First-principles data

LaTaTcO6 [P1] / r²SCAN / m_net per magnetic atom (spins free to rotate): 0.00 μB
Ti2VO6 [P2_1/c] / r2SCAN+U / B_0: 212 GPa
TiMo2In [F-43m] / r²SCAN / net magnetization: 0.00 μB/atom
AgNi3Fe2O4(BO3)2 [Pbam] / HSE / E_f: -1.67 eV/atom
Ti4RuGe [P-3m1] / r²SCAN (remark: the magnetic order is undecided) / max. atomic moment: 0.99 μB / μ_0M: 0.00 T / absolute DOS spin polarization at E_F: 0.00 % / energetic preference for ferromagnetism over the lowest-lying alternative ordering: -2 meV per magnetic atom
TaFe2Rh [P4/mmm] / r²SCAN (remark: the magnetic order is undecided) / net magnetization: 1.27 μB/atom
Ni5GeO4(BO3)2 [Pnma] / r2SCAN+U / largest altermagnetic band splitting: 0.06 eV / mean altermagnetic spin-splitting energy ⟨ΔE⟩: 0.006 eV / energy gain of the most stable altermagnetic configuration over the lowest non-altermagnetic one: 2.1 meV per magnetic atom
Ta4NiH5 [Pbcm] / r²SCAN / net magnetization: 0.00 μB/atom